Simulation summary

## Ba16Hf7WO32 [P4/mmm]
PBE0 results
calculated density: 7.41 g/cm³
decomposition energy ΔE_d (compound minus competing phases): 20 meV atom⁻¹

## Ag2CdGeTe4 [I-4]
r2SCAN+rVV10 results
calculated density: 5.97 g/cm³
decomposition energy ΔE_d (compound minus competing phases): 6 meV atom⁻¹
cohesive energy: 2.89 eV per atom

## MgCu2-type YbNi2
r²SCAN results
calculated density: 11.01 g/cm³
decomposition energy ΔE_d (compound minus competing phases): -35 meV atom⁻¹
cohesive energy: 4.09 eV per atom
density of states at the Fermi level: 1.66 per eV per atom

## LaW4O12 [Im-3m]
GGA-PBEsol results
calculated density: 7.76 g/cm³
decomposition energy ΔE_d (compound minus competing phases): -24 meV atom⁻¹
density of states at the Fermi level: 0.20 per eV per atom

## CuHg2BS4 [I-4]
r²SCAN results
calculated density: 6.53 g/cm³
decomposition energy ΔE_d (compound minus competing phases): 35 meV atom⁻¹
cohesive energy: 3.15 eV per atom

## Mn2CoB2 [P4/mbm]
r2SCAN+rVV10 results
calculated density: 7.02 g/cm³
decomposition energy ΔE_d (compound minus competing phases): 11 meV atom⁻¹
cohesive energy: 5.33 eV per atom
density of states at the Fermi level: 0.33 per eV per atom

## Cd8Zn23FeTe32 [P-42m]
r2SCAN+rVV10 results
calculated density: 5.72 g/cm³
decomposition energy ΔE_d (compound minus competing phases): 18 meV atom⁻¹
cohesive energy: 2.60 eV per atom
density of states at the Fermi level: 0.00 per eV per atom

## TlI [Fm-3m]
r2SCAN+rVV10 results
calculated density: 6.51 g/cm³
decomposition energy ΔE_d (compound minus competing phases): 18 meV atom⁻¹
cohesive energy: 2.59 eV per atom
experimental value: TlI (Cmcm): density 7.056 g/cm³, cohesive energy 2.1 eV per atom

## Cr3Si-type Mo3Al
r²SCAN results
calculated density: 8.64 g/cm³
decomposition energy ΔE_d (compound minus competing phases): -131 meV atom⁻¹
cohesive energy: 5.37 eV per atom
density of states at the Fermi level: 0.43 per eV per atom
experimental value: density 8.2 g/cm³

## KNa2GdBr6 [R3]
r2SCAN+rVV10 results
calculated density: 3.70 g/cm³
decomposition energy ΔE_d (compound minus competing phases): 33 meV atom⁻¹
cohesive energy: 3.59 eV per atom

## ordered Mg0.8Zn0.2Se [Cmc21]
r2SCAN+rVV10 results
calculated density: 3.66 g/cm³
decomposition energy ΔE_d (compound minus competing phases): 19 meV atom⁻¹
cohesive energy: 3.56 eV per atom

## AgAl5Se8 [F-43m]
r²SCAN results
calculated density: 4.74 g/cm³
decomposition energy ΔE_d (compound minus competing phases): 57 meV atom⁻¹
cohesive energy: 3.81 eV per atom